Simulation summary

formula	case	method	remark	reaction energy per molecule, averaged over the layer [eV]	energy change on re-adsorption of the most loosely bound inhibitor molecule [eV]
bare Ru(0001)	full inhibitor layer of C6H6 (bound by C6H6 → C6H6*), 1.57 nm² cell, 2.5 molecules per nm²	RPBE//r2SCAN+rVV10	r2SCAN+rVV10 missed its lab check on layers' densities and losses	-0.12	0.53
non-crystalline SiO$_{2}$ with 4.1 surface OH groups per square nanometer	full inhibitor layer of pinacolborane (bound by HBpin + H* → BC6H12O2* + H2), 1.45 nm² surface unit cell, packing density 2.8 molecules/nm²	rev-vdW-DF2//r2SCAN+rVV10	r2SCAN+rVV10 missed its lab check on layers' densities and losses; one patch of a glass that a learned potential made; sensitive to the site; the slab has a lower form; this layer may not form	-1.24	-0.86